Calculated properties

gas-phase reaction BiF3 + H2O → BiF2(OH) + HF by transition-state theory on ωB97M-V//PBE0-D3(BJ) (remark: not checked against measurements; the saddle lies below the separated products; the barrier from the reactants' complex may be much higher) → lg(k′/s⁻¹) at 200 °C and 100 Pa coreactant partial pressure, pseudo-first-order 1.8, lg(k′/s⁻¹) at 300 °C and 100 Pa coreactant partial pressure, pseudo-first-order 2.0, lg(k′/s⁻¹) at 400 °C and 100 Pa coreactant partial pressure, pseudo-first-order 2.1
gas-phase reaction Al(OEt)3 + H2S → Al(OEt)2(SH) + EtOH by transition-state theory on ωB97M-V//PBE0-D3(BJ) (remark: not checked against measurements; the saddle lies below the separated products; the reactants first form a complex; the barrier from the reactants' complex may be much higher) → lg(k′/s⁻¹) at 200 °C and 100 Pa coreactant partial pressure, pseudo-first-order 4.1, lg(k′/s⁻¹) at 300 °C and 100 Pa coreactant partial pressure, pseudo-first-order 3.7, lg(k′/s⁻¹) at 400 °C and 100 Pa coreactant partial pressure, pseudo-first-order 3.5
the gas-phase reaction HfMe4 + H2O → HfMe3(OH) + CH4 by transition-state theory on CCSD(T)//PBE0-D3(BJ) (remark: not checked against measurements; a structure keeps a stray imaginary mode; the reactants first form a complex; the barrier from the reactants' complex may be much higher) → lg(k′/s⁻¹) at 200 °C and 100 Pa coreactant partial pressure, pseudo-first-order 3.7, lg(k′/s⁻¹) at 300 °C and 100 Pa coreactant partial pressure, pseudo-first-order 3.6, lg(k′/s⁻¹) at 400 °C and 100 Pa coreactant partial pressure, pseudo-first-order 3.6
gas-phase reaction Rh(iPr-amd)(chd) + H2 → RhH(chd) + HiPr-amd, chd: 1,3-cyclohexadiene, iPr-amd: N,N'-diisopropylacetamidinato by transition-state theory on r2SCAN-D4//PBE0-D3(BJ) (remark: not checked against measurements; the saddle lies below the separated products; oxidative addition wasn't searched) → lg(k′/s⁻¹) at 200 °C and 100 Pa coreactant partial pressure, pseudo-first-order -5.8, lg(k′/s⁻¹) at 300 °C and 100 Pa coreactant partial pressure, pseudo-first-order -2.8, lg(k′/s⁻¹) at 400 °C and 100 Pa coreactant partial pressure, pseudo-first-order -0.7
the gas-phase reaction Hf(OMe)4 + H2S → Hf(OMe)3(SH) + MeOH by transition-state theory on ωB97M(2)//PBE0-D3(BJ) (remark: not checked against measurements; the saddle lies below the separated products; the barrier from the reactants' complex may be much higher) → lg(k′/s⁻¹) at 200 °C and 100 Pa coreactant partial pressure, pseudo-first-order 1.2, lg(k′/s⁻¹) at 300 °C and 100 Pa coreactant partial pressure, pseudo-first-order 1.5, lg(k′/s⁻¹) at 400 °C and 100 Pa coreactant partial pressure, pseudo-first-order 1.8
gas-phase reaction TaCl5 + NH3 → TaCl4(NH2) + HCl by transition-state theory on ωB97M(2)//PBE0-D3(BJ) (remark: not checked against measurements; the barrier from the reactants' complex may be much higher) → lg(k′/s⁻¹) at 200 °C and 100 Pa coreactant partial pressure, pseudo-first-order -0.2, lg(k′/s⁻¹) at 300 °C and 100 Pa coreactant partial pressure, pseudo-first-order 0.4, lg(k′/s⁻¹) at 400 °C and 100 Pa coreactant partial pressure, pseudo-first-order 0.8
the gas-phase reaction Sr(dmap)2 + H2O → Sr(OH)(dmap) + Hdmap, dmap: 1-dimethylamino-2-propoxo by transition-state theory on ωB97M-V//PBE0-D3(BJ) (remark: not checked against measurements; the saddle lies below the separated products; the reactants first form a complex; the barrier from the reactants' complex may be much higher) → lg(k′/s⁻¹) at 200 °C and 100 Pa coreactant partial pressure, pseudo-first-order 5.2, lg(k′/s⁻¹) at 300 °C and 100 Pa coreactant partial pressure, pseudo-first-order 6.1, lg(k′/s⁻¹) at 400 °C and 100 Pa coreactant partial pressure, pseudo-first-order 6.7
gas-phase reaction Ge(OMe)4 + H2S → Ge(OMe)3(SH) + MeOH by transition-state theory on r2SCAN-D4//PBE0-D3(BJ) (remark: not checked against measurements; the barrier from the reactants' complex may be much higher) → lg(k′/s⁻¹) at 200 °C and 100 Pa coreactant partial pressure, pseudo-first-order -3.8, lg(k′/s⁻¹) at 300 °C and 100 Pa coreactant partial pressure, pseudo-first-order -2.7, lg(k′/s⁻¹) at 400 °C and 100 Pa coreactant partial pressure, pseudo-first-order -1.9
gas-phase reaction GeMe4 + H2S → GeMe3(SH) + CH4 by transition-state theory on r2SCAN-D4//PBE0-D3(BJ) (remark: not checked against measurements; the barrier from the reactants' complex may be much higher) → lg(k′/s⁻¹) at 200 °C and 100 Pa coreactant partial pressure, pseudo-first-order -17.4, lg(k′/s⁻¹) at 300 °C and 100 Pa coreactant partial pressure, pseudo-first-order -13.7, lg(k′/s⁻¹) at 400 °C and 100 Pa coreactant partial pressure, pseudo-first-order -11.1
gas-phase reaction Ge(OEt)4 + H2O → Ge(OH)(OEt)3 + EtOH by transition-state theory on ωB97M(2)//PBE0-D3(BJ) (remark: not checked against measurements; the barrier from the reactants' complex may be much higher) → lg(k′/s⁻¹) at 200 °C and 100 Pa coreactant partial pressure, pseudo-first-order -4.6, lg(k′/s⁻¹) at 300 °C and 100 Pa coreactant partial pressure, pseudo-first-order -3.5, lg(k′/s⁻¹) at 400 °C and 100 Pa coreactant partial pressure, pseudo-first-order -2.7
the gas-phase reaction GaMe3 + H2O → GaMe2(OH) + CH4 by transition-state theory on ωB97M(2)//PBE0-D3(BJ) (remark: not checked against measurements; the barrier from the reactants' complex may be much higher) → lg(k′/s⁻¹) at 200 °C and 100 Pa coreactant partial pressure, pseudo-first-order -2.9, lg(k′/s⁻¹) at 300 °C and 100 Pa coreactant partial pressure, pseudo-first-order -1.9, lg(k′/s⁻¹) at 400 °C and 100 Pa coreactant partial pressure, pseudo-first-order -1.2
gas-phase reaction Zn(OtBu)2 + H2O → Zn(OH)(OtBu) + tBuOH by transition-state theory on ωB97M-V//PBE0-D3(BJ) (remark: not checked against measurements; the saddle lies below the separated products; the reactants first form a complex; the barrier from the reactants' complex may be much higher) → lg(k′/s⁻¹) at 200 °C and 100 Pa coreactant partial pressure, pseudo-first-order 4.2, lg(k′/s⁻¹) at 300 °C and 100 Pa coreactant partial pressure, pseudo-first-order 3.8, lg(k′/s⁻¹) at 400 °C and 100 Pa coreactant partial pressure, pseudo-first-order 3.5